DFT results

TlGa2N3 (Cmc21), (310) surface by r2SCAN meta-GGA -> γ_surf 1.47 J m-2